Computed values

DFT (LDA) run on C4H4Cl2HgN2O (space group P2_1/c, monoclinic) (remark: doubtful: the result may have an error that comes from the set-up or the analysis) finished: m_e* = 2.72 m0
DFT (LDA) run on CuAlC4N4 (space group P-43m, cubic) finished: m_e* = 2.74 m0
DFT (LDA) run on Sr2CdZnO2S2 (space group P3m1, trigonal) finished: m_e* = 0.24 m0
vdW-DF run on Mg5Hg2Se3Te4 (space group R3m, rhombohedral) finished: m_e* = 0.11 m0
hybrid DFT (HSE06) run on Ga4BP5 (space group R3m, rhombohedral) finished: m_e* = 0.24 m0
r2SCAN+D3(BJ) run on C5H10N10O2 (space group P-1, triclinic), under 1 GPa (remark: doubtful) finished: m_e* = 5.30 m0
r2SCAN+rVV10 run on Sn8TeO7 (space group Cm, monoclinic) finished: m_e* = 0.59 m0
DFT (PBEsol) run on LuGa2Al4P7 (space group Imm2), at 1 GPa finished: m_e* = 2.12 m0
DFT (PBEsol) run on LiYNiSn (space group F-43m, cubic) finished: m_e* = 0.81 m0
TASK run on Pb5CdSeTe5 (space group P3m1, trigonal) finished: m_e* = 0.17 m0
AM05 run on Hf3SiO8 (space group I-42m, tetragonal) finished: m_e* = 1.44 m0
hybrid DFT (HSE06) run on anti-La2O3-type Mg3N2, (11-20) plane strained biaxially by +1.5% finished: m_e* = 0.20 m0
DFT (PBEsol) run on ScGaN2 (space group P-3m1, trigonal) finished: m_e* = 0.31 m0
MS1 run on BaSrZrS4 (space group P2_1/m, monoclinic) finished: m_e* = 0.71 m0
DFT (PBEsol) run on Sr2NH (space group Fd-3m, cubic), lattice fixed to that of Sr2NF finished: m_e* = 0.61 m0
DFT (PBEsol) run on CaPbHgO2Cl2 (space group Cm, monoclinic) finished: m_e* = 0.64 m0
DFT (r2SCAN) run on Ga2SiO5 (space group Cmcm, orthorhombic) finished: m_e* = 0.35 m0
DFT (r2SCAN) run on BaCaMnO4 (space group I4mm, tetragonal) (remark: doubtful) finished: m_e* = 0.41 m0
DFT (PBEsol) run on SiGe4C3 (space group I-42m, tetragonal), (100) plane strained biaxially by +1.5% (remark: doubtful: the gap is so narrow that the bands may be inverted) finished: m_e* = 0.15 m0
DFT (r2SCAN) run on Li2KICl2 (space group I-42m), on the lattice of Li2TlICl2 finished: m_e* = 0.43 m0
GFN1-xTB (tight binding) run on GeSi13 (space group Cm), -1.6% uniaxial strain along [010] (remark: doubtful: the gap is so narrow that the bands may be inverted) finished: m_e* = 0.35 m0
r2SCAN+D3(BJ) run on SeS (space group P1, triclinic), ε_biax = +3% in the (001) plane, all other strains zero (remark: doubtful: it relaxed to a cell whose proportions differ from the given one's by over 8%) finished: m_e* = 0.46 m0
hybrid DFT (HSE06) run on RbKC2O2 (space group Cmcm, orthorhombic) finished: m_e* = 0.62 m0
optB88-vdW run on C2H6Br5SeTa (space group Cmc2_1, orthorhombic) (remark: doubtful) finished: m_e* = 3.81 m0